Calculated properties

crystal & symmetry & system & theory & remark & result \\
\hline
Ti-site Ru at the (113) twin boundary in the C54 phase of TiSi2 & - & boundary solute density of one atom per 0.72 nm², a, b and c assigned from shortest to longest axis & r2SCAN meta-GGA & not checked against measurements; the fracture surfaces are metastable & Rice-Wang change in the work of separation per solute atom (negative if embrittling) (solute at its most stable site on either fracture surface) 0.25 eV; change in the work of separation per area (solute at its most stable site on either fracture surface) 0.06 J/m²; free-surface segregation energy from a substitutional site in bulk TiSi2 (negative if bound) (solute at its most stable site on either fracture surface) -0.89 eV \\
second transition state in the aqueous cleavage of the Si-O bond of Si(OH)3-OH by OH⁻ & - & 2 further explicit waters, etchant at 1 mol/L, associative path; at this point: Si-O breaks & ωB97M-V/SMD//B3LYP-D4 & - & Si-O Wiberg bond order (bond to the leaving group) 0.22; intrinsic atomic orbital charge on the central Si 1.89 e; intrinsic atomic orbital charge on the leaving O -0.92 e \\
α-alumina & R-3c & Si–O defect pair (Si_{Al}–O_{i}), charge 0, spin 1/2, about C1 symmetry, nucleus: O with 1 Si at 1.70 Å and 3 Al at 1.90 to 2.02 Å, 2.08 Å from the atom with the most spin & r2SCAN on HSE06 geometries & this charge is never the stable one & quadrupole coupling eQVzz/h of ¹⁷O 2.12 MHz; net spin on the atom (in its Voronoi cell) 0.046 electrons \\
romarchite (tin monoxide) & - & F–H defect pair (F_{O}–H_{i}), charge 0, atom: F with 2 Sn at 2.15 Å and 2 O at 2.78 Å, part of the defect & r2SCAN ΔSCF & such values missed their lab check, which had only other elements & core-level F 1s binding-energy shift (relative to F on O's site at charge +1) -0.90 eV; initial-state part of the F 1s shift (relative to F on O's site at charge +1) -1.11 eV; final-state (screening) part of the F 1s shift (relative to F on O's site at charge +1) 0.21 eV \\
NbSi2 (niobium disilicide) & P6_222 & O interstitial, at 1 bar O2, assuming no compound formation & PBEsol on rescaled r2SCAN geometries & not checked against measurements; beyond the dilute limit, so only a formal value & log10 of the solubility in O atoms per host atom (100 °C) -0.3 \\
amorphous In-Ga oxide (In:Ga = 1:1) & - & O atom (bonded to 3 Ga; 3.95 Å from the defect) at interstitial H (charge +1; as a hydroxyl; nearest metals Ga at 2.4 Å, Ga at 2.4 Å, In at 2.8 Å, In at 2.9 Å and Ga at 3.0 Å) & r2SCAN meta-GGA & not checked against measurements; a learned potential made the glass; includes a lasting rearrangement of the glass; without the cell's charged background, about 0.2 eV higher per unit of positive charge; with the core hole its sign may differ & initial-state O 1s binding-energy shift (relative to its element's mean in the defect-free film) -0.21 eV; initial-state O 1s binding-energy shift (relative to the same atom without the defect) 0.15 eV \\
Ti5Si3 (pentatitanium trisilicide) & P6_3/mcm & Ir diffusion by exchange with a vacancy, substituting for Ti, as a complex with a vacant Ti site & RPBE on r2SCAN geometries & not checked against measurements; activation energies built on it missed their lab check & migration barrier (along [001]) 2.77 eV; upper bound on the migration barrier (in all three dimensions) 3.15 eV; top of the highest hop in which the guest moves (above the lowest guest-vacancy pair) 2.36 eV \\
metal-ferroelectric-metal stack of (001)-oriented P4mm PbTiO3 and Cr(001) electrodes at zero bias & - & 16 cation planes thick, ending in TiO2 below and PbO above, bcc Cr strained to fit the film, abrupt single-domain model, polarized away from the top interface & LDA on r2SCAN+rVV10 geometries & not checked against measurements; sensitive to the k-mesh; carriers spilled into the film in r2SCAN+rVV10, so barriers and fields reflect a pinned band edge, not the interface & out-of-plane electric field in the film (negative if it opposes the polarization) -0.3 MV/cm \\
the reaction SiBr2* → SiBr* + Br* on Mo/Si-terminated tetragonal MoSi2(110) & - & - & harmonic transition-state theory on r2SCAN+rVV10//rev-vdW-DF2 & the same calculation in rev-vdW-DF2 missed its lab check on barriers & log10 of the forward rate constant in s⁻¹ (200 °C) 8.7; log10 of the forward rate constant in s⁻¹ (300 °C) 9.4; log10 of the forward rate constant in s⁻¹ (400 °C) 9.9; log10 of the backward rate constant in s⁻¹ (300 °C, per site at unit coverages) 7.7; log10 of the reaction probability per collision from the gas (300 °C) 0.0 \\
F on O's site in amorphous In-Ga-Zn oxide (In:Ga:Zn = 2:2:1) & - & - & HSE06 hybrid DFT & a learned potential made the glass; not checked against measurements; a lower hop is often missed; one hop doesn't show how mobile it is & standard deviation over sites of the lowest single-hop barrier (charge +1, F moves to another place) 0.48 eV \\
aqueous Si-O scission with F⁻ as the etching species (Si(OH)3-OSi(OH)2F cluster for SiO2) & - & associative pathway, 3 additional explicit waters, etchant concentration 1 mol/L & LC-ωPBE-D3(BJ)/SMD//B3LYP-D4 & this method missed its lab check & Gibbs energy of the reactant complex relative to the separated reactants (25 °C) -0.8 kJ/mol; Gibbs energy of the first transition state relative to the separated reactants (Si-F forms, 25 °C) 38.5 kJ/mol; Gibbs energy of the intermediate relative to the separated reactants (adduct, 25 °C) 14.4 kJ/mol; Gibbs energy of the second transition state relative to the separated reactants (Si-O breaks, 25 °C) 52.4 kJ/mol; Gibbs energy of the product complex relative to the separated reactants (25 °C) 30.0 kJ/mol \\
clean germanium (100) surface with p(2×2) dimer buckling & - & band of the antisymmetric C-H stretch of CH3 bonded to C (7 modes per cell) at the reacting site after the step Hf(NEtMe)4 → Hf(NEtMe)3* + NEtMe*, 1.3 nm² per periodic cell & rev-vdW-DF2 & not checked against measurements; the product may have lower forms & infrared intensity (per cell, field normal to the surface) 26 km/mol \\